Simulation summary

Formula, Space group, System, Functional, Theoretical band gap [eV]
monoclinic Co3CuAl4, P2/m, +1.2% [001] uniaxial strain, mBEEF, 0.00